{"compound": "Zr2PtSi2", "space_group": "P4/mbm", "system": "(100) surface, 9.5 Å film", "method": "r²SCAN+SOC", "DOS within ~0.2 eV of E_F [states/eV per atom]": 0.470}
{"compound": "AuTa5(100) slab", "space_group": "#65", "system": "film thickness 5.1 Å", "method": "r²SCAN", "DOS within ~0.2 eV of E_F [states/eV per atom]": 0.956}
{"compound": "CoH3Sc", "space_group": "#63", "method": "PBEsol", "DOS within ~0.2 eV of E_F [states/eV per atom]": 0.234, "VRH shear modulus G [GPa]": 76.91, "Young's modulus E in the Hill approximation [GPa]": 193.0, "ν_VRH": 0.254, "longitudinal wave velocity of the polycrystalline aggregate [km s⁻¹]": 7.016, "polycrystalline shear wave velocity [km s⁻¹]": 4.027}
{"compound": "Fe4GaTi5", "space_group": "#123", "method": "r²SCAN", "DOS within ~0.2 eV of E_F [states/eV per atom]": 0.452}
{"compound": "Hf2NiGe2", "space_group": "C2/m", "method": "PBEsol", "DOS within ~0.2 eV of E_F [states/eV per atom]": 0.503}
{"compound": "YCuSi3", "space_group": "P2/m", "method": "PBEsol", "DOS within ~0.2 eV of E_F [states/eV per atom]": 0.209}
{"compound": "Al2NY6", "space_group": "#225", "method": "HSE06", "DOS within ~0.2 eV of E_F [states/eV per atom]": 0.706}
{"compound": "Ti3Zr2C2N3", "space_group": "C2/m", "system": "(100) surface, 4.5 Å film", "method": "PBEsol", "DOS within ~0.2 eV of E_F [states/eV per atom]": 0.568}
{"compound": "Ge3Y2Zn6(10-10) slab", "space_group": "#189", "system": "film thickness 6.5 Å", "method": "PBEsol", "DOS within ~0.2 eV of E_F [states/eV per atom]": 0.444}
{"compound": "heazlewoodite-type trinickel diselenide", "method": "r²SCAN+rVV10", "DOS within ~0.2 eV of E_F [states/eV per atom]": 0.410}
{"compound": "Mg2ScSn3(010) slab", "space_group": "#65", "system": "film thickness 7.1 Å", "method": "LDA", "DOS within ~0.2 eV of E_F [states/eV per atom]": 0.456}
{"compound": "HfInSc2(110) slab", "space_group": "#123", "system": "film thickness 6.9 Å", "method": "HSE06", "DOS within ~0.2 eV of E_F [states/eV per atom]": 0.872}
{"compound": "Ag2CuIn4(110) slab", "space_group": "#12", "system": "film thickness 12.2 Å", "method": "BEEF-vdW", "remark": "doubtful", "DOS within ~0.2 eV of E_F [states/eV per atom]": 0.439}
{"compound": "SrMgAu2Ge2", "space_group": "P-3m1", "system": "(11-20) surface, 11.1 Å film", "method": "r²SCAN+SOC", "remark": "doubtful", "DOS within ~0.2 eV of E_F [states/eV per atom]": 0.440}
{"compound": "GaTi3Zn2(110) slab", "space_group": "#123", "system": "film thickness 7.9 Å", "method": "r²SCAN+D3(BJ)+SOC", "DOS within ~0.2 eV of E_F [states/eV per atom]": 1.145}
{"compound": "Au2Nb3", "system": "thin film exposing the (110) face, thickness t ≈ 10 Å", "method": "PBEsol", "DOS within ~0.2 eV of E_F [states/eV per atom]": 0.763}